Relaxed structures from a DFT study of As on N's site next to F on N's site in GaN (P63mc)

They can include metastable forms, forms that only their symmetry keeps from distorting, and reference structures, such as a clean host or a free molecule. Many lattices were held, and may come from another functional. Learned potentials proposed many of the starting structures, and made any amorphous part.

A supercell with the defect (1 As, 1 F, 78 Ga and 76 N atoms, charge +1, net moment 1 μB), relaxed in HSE06:
156
Lattice="11.1438 -2.7574 5.1846 -1.592 -8.2721 10.3692 6.3679 -5.5148 -10.3692" pbc="T T T"
N 7.957 -6.434 -8.415
Ga 6.355 -7.351 -7.796
N 9.557 -7.372 -5.863
N 6.359 -7.336 -5.851
N 12.748 -7.358 -5.814
N 4.745 -4.59 -5.842
Ga 7.964 -6.459 -5.261
Ga 6.384 -9.156 -5.186
Ga 11.139 -6.471 -5.243
Ga 4.778 -6.425 -5.19
N 7.963 -6.482 -3.325
N 11.129 -6.483 -3.283
N 6.332 -3.656 -3.312
N 6.372 -9.187 -3.232
N 9.552 -9.213 -3.235
N 12.735 -9.204 -3.234
N 15.908 -9.193 -3.242
N 4.784 -6.429 -3.232
N 3.18 -3.676 -3.229
Ga 7.963 -4.596 -2.912
Ga 4.78 -10.092 -2.586
Ga 7.956 -10.115 -2.595
Ga 11.148 -10.127 -2.598
Ga 14.328 -10.12 -2.598
Ga 9.531 -7.378 -2.618
Ga 12.73 -7.375 -2.601
Ga 15.9 -7.359 -2.606
Ga 6.376 -7.35 -2.601
Ga 4.785 -4.592 -2.599
F 11.408 -5.023 -0.964
N 9.567 -7.486 -0.656
N 6.352 -12.872 -0.619
N 4.753 -10.129 -0.635
N 7.94 -10.137 -0.64
N 11.167 -10.148 -0.644
N 14.347 -10.121 -0.644
N 6.343 -7.414 -0.642
N 12.754 -7.411 -0.64
N 3.19 -7.349 -0.635
N 4.742 -4.589 -0.641
As 8.171 -4.566 -0.641
N 3.179 -1.84 -0.623
Ga 4.766 -11.95 0.025
Ga 7.945 -11.961 0.007
Ga 11.151 -11.97 -0.003
Ga 14.336 -11.947 -0.001
Ga 9.561 -9.302 -0.005
Ga 3.18 -9.186 0.004
Ga 6.337 -9.236 -0.002
Ga 12.764 -9.248 0
Ga 4.786 -6.432 0.006
Ga 14.311 -6.428 0.006
Ga 3.153 -3.683 0.001
Ga 1.586 -0.924 0.008
Ga 7.963 -6.696 0.107
Ga 11.137 -6.713 0.058
Ga 6.219 -3.567 0.084
N 6.355 -9.197 1.947
N 9.561 -9.202 1.946
N 1.593 -6.432 1.95
N 11.138 -6.43 1.945
N 3.176 -3.688 1.948
N 9.552 -14.704 1.955
N 11.148 -11.951 1.952
N 4.764 -11.948 1.97
N 7.958 -11.948 1.961
N 14.331 -11.942 1.954
N 3.167 -9.19 1.959
N 12.74 -9.194 1.952
N 7.957 -6.491 2.03
N 4.777 -6.437 1.96
N 6.331 -3.661 2.016
N 9.581 -3.623 2.115
Ga 6.359 -12.869 2.579
Ga 9.558 -12.869 2.576
Ga 12.742 -12.861 2.588
Ga 4.763 -10.105 2.586
Ga 7.953 -10.099 2.572
Ga 11.151 -10.116 2.588
Ga 14.338 -10.108 2.597
Ga 3.181 -7.351 2.592
Ga 6.343 -7.374 2.63
Ga 9.555 -7.379 2.636
Ga 12.749 -7.362 2.6
Ga 1.587 -4.594 2.594
Ga 4.755 -4.606 2.62
Ga 7.95 -4.602 2.577
Ga 11.162 -4.596 2.64
Ga 3.183 -1.849 2.564
Ga 6.371 -1.823 2.613
N 6.361 -12.86 4.535
N 9.569 -12.877 4.536
N 12.742 -12.866 4.542
N 4.761 -10.091 4.531
N 7.958 -10.078 4.514
N 11.146 -10.103 4.539
N 12.718 -7.357 4.541
N 3.183 -7.35 4.547
N 1.597 -4.577 4.545
N 7.954 -4.609 4.54
N 14.315 -15.609 4.602
N 1.544 -10.085 4.57
N 6.357 -7.362 4.571
N 9.558 -7.357 4.567
N 4.772 -4.607 4.564
N 11.147 -4.61 4.573
Ga 4.737 -11.931 5.12
Ga 7.971 -11.914 5.073
Ga 11.167 -11.934 5.144
Ga 12.723 -14.692 5.209
Ga 3.179 -9.183 5.191
Ga 6.36 -9.196 5.192
Ga 9.554 -9.191 5.188
Ga 12.741 -9.191 5.183
Ga 1.623 -6.399 5.189
Ga 4.774 -6.441 5.2
Ga 7.954 -6.44 5.186
Ga 11.14 -6.442 5.203
Ga 3.189 -3.681 5.184
Ga 6.371 -3.689 5.18
Ga 9.539 -3.683 5.175
N 8.001 -11.906 7.017
N 11.15 -11.937 7.119
N 3.185 -9.191 7.141
N 6.373 -9.207 7.144
N 9.558 -9.184 7.135
N 1.589 -6.438 7.139
N 4.775 -6.45 7.147
N 7.957 -6.442 7.139
N 11.145 -6.435 7.142
N 12.712 -14.694 7.159
Ga 9.551 -12.898 7.45
Ga 12.724 -12.861 7.794
Ga 1.616 -10.12 7.8
Ga 4.778 -10.116 7.776
Ga 7.975 -10.101 7.777
Ga 11.145 -10.093 7.764
Ga 3.181 -7.355 7.782
Ga 6.371 -7.363 7.78
Ga -0.002 -7.33 7.809
Ga 9.553 -7.344 7.775
N 11.166 -10.053 9.719
N 4.742 -10.048 9.733
N 8.012 -9.953 9.726
N 3.169 -7.336 9.734
N 6.375 -7.346 9.733
N 9.579 -7.294 9.725
Ga 3.159 -9.157 10.373
Ga 6.36 -9.172 10.378
Ga 9.602 -9.09 10.38
Ga 11.205 -11.818 10.462
Ga 8.309 -11.634 10.606
N 6.371 -9.187 12.333
N 9.559 -9.174 12.336
N 11.165 -11.944 12.378
Ga 7.961 -10.047 13.043
